formula & system & method & remark & mean ICOHP of the intact back bonds to Cu before the modification (surface Cu bonded to 1 O of the added atoms) [eV] & mean ICOHP of the intact back bonds to Cu after the modification (surface Cu bonded to 1 O of the added atoms) [eV] \\
\hline
O-covered Cu(110) at a coverage of 8.4 O atoms/nm², starting from the clean surface & 0.72 nm² cell & r2SCAN+rVV10 & a rebuilt layer, which a real surface needn't reach; from a provisional projection & -0.84 & -0.75 \\